Simulation summary

1. the gas-phase ion-pair formation e⁻ + SiH(NHtBu) → Si(NHtBu)⁺ + H⁻ + e⁻: r²SCAN-D4//ωB97X-D3(BJ) (remark: not checked against measurements) reaction threshold energy from thermochemistry at 0 K 8.77 eV
2. the reaction CHCHCHCHCHO* → CHCCHCHCHO* + H* on Mo(110): r²SCAN+rVV10//rev-vdW-DF2 (remark: not checked against measurements) reaction energy for separately adsorbed reactants and products -0.77 eV